PBEsol (partly with r²SCAN force constants) + T-matrix and Boltzmann transport gives Er on C's site in 4H-SiC in P63mc (4H polytype, quasi-cubic (k) C site, charge +3, Er relaxed off the site, like an interstitial beside a vacancy, no free-carrier scattering, averaged over directions) (remark: the same calculation in r2SCAN missed its lab check on dopants that give free carriers; the defect's scattering is probably a little low; from a small supercell, whose images affect the defect strongly; sensitive to a small gap between the defect's levels) a critical defect density n_c for a 10% loss of lattice thermal conductivity (LTC) at 300 K of 7.9e+17 cm^-3 and a critical defect density n_c for a 50% loss of lattice thermal conductivity (LTC) at 300 K of 1.3e+19 cm^-3.